Within DFT-HSE06, Ti<sub>6</sub>MoAl<sub>5</sub> [Cmmm] is found to have an enthalpy of formation of -0.37 eV atom⁻¹.